Calculated properties

compound, space group, case, theory, remark, result, experiment
ScZr4N4 (scandium zirconium nitride), I4/m, "(001)-oriented surface, thickness t = 6.8 Å", r²SCAN, -, density of states within about 0.2 eV of the Fermi energy 0.408 states/eV per atom, -
Nb5WCN5, Cm, "neutral nitrogen vacancy (VN) (site 4 of 5), 36-atom simulation cell, with respect to the elemental phases", PET-MAD-S 1.6 (machine-learned potential), -, formation energy 1.49 eV, -
Cd7S3Se2Te2, Imm2, "substitutional bromine on the tellurium site (BrTe), substitution level 1/4", HSE, -, calculated widest DOS gap near the Fermi level E_F 0.850 eV; calculated energy gap between occupied and unoccupied states 0.000 eV, -
Ca5LaN4 (calcium lanthanum nitride), C2/m, "(010)-oriented surface, thickness t = 3.6 Å", WC, doubtful: it includes the strain energy of another functional's geometry, γ_surf 1.01 J/m², -
Al12Si, Im-3, "(001) surface, 3.8 Å film", GGA-PBEsol, -, γ_surf 1.06 J/m², -
Rb2AgBiCl6, I4/m, "(100) surface, 14.6 Å film", HSE, -, ionization potential 6.68 eV, -
SnSi2Ge3, P21, "Al substituting for Sn, 1 in 4", r²SCAN, -, length of lattice vector a 5.724 Å; unit-cell edge length b 5.676 Å; cell parameter along the c axis 9.003 Å; average distance from the dopant site to its 4 nearest neighbors 2.473 Å; ΔV_atom/V_atom -1.516 %, -
Ir4Ni, R-3m, "(10-11) surface, 7.0 Å film", GGA-PBEsol, -, calculated band gap E_g 0.00 eV, -
Y3Rh9Sn3Si2 (yttrium rhodium tin silicide), P-62m, "neutral tin on the silicon site (SnSi), supercell size: 34 atoms", r²SCAN, -, density of states within about 0.4 eV of the Fermi energy 0.276 states/eV per atom, -
rhombohedral BaBiO3, R-3, "substitutional selenium on the bismuth site (SeBi) (site 2 of 2), substitution level 1/6", HSE, doubtful: it includes the strain energy of another functional's geometry, substitution energy 1.07 eV, -
Pt-Cu-Zn compound Pt2Cu5Zn, Pbam, "substitutional gallium on the copper site (GaCu) (site 3 of 3), substitution level 1/20", optB86b-vdW, -, density of states within about 0.4 eV of the Fermi energy 0.230 states/eV per atom, -
Nb-Pt compound NbPt3, Pmmn, "(100)-oriented surface, thickness t = 4.6 Å", DFT-LDA, -, density of states within about 0.2 eV of the Fermi energy 0.937 states/eV per atom, -
PrRh2Si2 (praseodymium rhodium silicide), I4/mmm, "(100)-oriented surface, thickness t = 6.1 Å", PBEsol+U, -, work function 4.00 eV, -
Sr2Mg5Si3 (strontium magnesium silicide), Cmm2, "substitutional potassium on the strontium site (KSr) (12-fold site), substitution level 1/6", r²SCAN, -, density of states within about 0.4 eV of the Fermi energy 0.262 states/eV per atom, -
PbSnS3 (lead tin sulfide), Pnma, "substitutional bismuth on the tin site (BiSn), substitution level 1/8", r2SCAN+rVV10, -, maximum atom-resolved spin moment 0.112 μB, -
Y-Ga compound YGa6, P4/nbm, "neutral yttrium on the gallium site (YGa) (5-fold site), supercell size: 28 atoms", GGA-PBEsol, -, density of states within about 0.4 eV of the Fermi energy 0.326 states/eV per atom, -
InAlGa6Sb8, Fmm2, far pair, DFT-LDA, doubtful: it includes the strain energy of another functional's geometry, pairwise interaction energy ΔE_int (positive = repulsive) 0.000 eV, -
Ag-In compound Ag7In3, C2/m, "(100)-oriented surface, thickness t = 14.6 Å", HISS, doubtful: it includes the strain energy of another functional's geometry, γ_surf 0.84 J/m², -
GeS2, I-42d, "substitutional rhodium on the germanium site (RhGe), substitution level 1/10", GGA-PBEsol, -, total spin moment per cell 1 μB; maximum atom-resolved spin moment 0.409 μB, -
ordered La4Ge2.5Sn0.5, I-4, "neutral tin on the germanium site (SnGe) (site 1 of 2), supercell size: 28 atoms", GGA-PBEsol, -, density of states within about 0.4 eV of the Fermi energy 0.632 states/eV per atom, -
Hf-In compound HfIn2, P4/mmm, "neutral carbon interstitial (C_i), 24-atom host supercell, Hf-rich regime", r2SCAN+D3(BJ), -, formation energy -0.33 eV, -
ordered CuTe0.5Se1.5, Cc, "(010)-oriented surface, thickness t = 11.4 Å", GGA-PBEsol, -, electron affinity 4.41 eV, -
Nb2CrPt9, P4/mmm, "neutral Pt vacancy (site 2 of 4), 24-atom cell", r²SCAN, -, average nearest-neighbor outward relaxation at the defect site -0.039 Å; maximum host-atom displacement 0.066 Å, -
HgSe (mercury selenide), Pmmn, "(001)-oriented surface, thickness t = 6.4 Å", HSE, -, ionization potential 5.37 eV, HgSe (F-43m): ionisation energy = 5.8 eV (photoelectric threshold)
ScSeCl, Pmmn, "2D sheet, 3 ML", HSE06+D3, -, ionization potential 6.61 eV, -
Sc-Au-Ag-Ga compound Sc4Au2AgGa, R-3m, "(11-20)-oriented surface, thickness t = 9.5 Å", GGA-PBEsol, -, γ_surf 1.25 J/m², -
Ni2CuSb, Fm-3m, "neutral Ni vacancy, 32-atom cell, from the pure elements", r2SCAN+rVV10, -, formation energy -0.02 eV, -
Li2UTe3 (lithium uranium telluride), C2/m, "(010)-oriented surface, thickness t = 12.7 Å", r²SCAN, -, electron affinity 4.47 eV, -
Ca-Cu-Al compound Ca3Cu2Al7, C2/m, "(100)-oriented surface, thickness t = 13.5 Å", r²SCAN, -, γ_surf 1.08 J/m², -
AgBi2Se3Cl, P2_1/m, "(010)-oriented surface, thickness t = 4.1 Å", MS1, -, ionization potential 5.47 eV, -
ordered Sn0.2Ge0.8S0.6Te0.4, R3m, -, PET-OMAD-S (machine-learned potential), -, polycrystalline shear modulus in the Voigt-Reuss-Hill approximation 18.16 GPa; Hill Young's modulus E_H 47.73 GPa; elastic modulus C11 90.93 GPa; elastic modulus C12 27.00 GPa; elastic modulus C13 31.06 GPa; elastic modulus C33 45.13 GPa, -
ordered Sr0.75Ca0.25S, P4/mmm, -, r2SCAN+D3(BJ)-ATM, doubtful, average electron effective mass 0.42 m0, -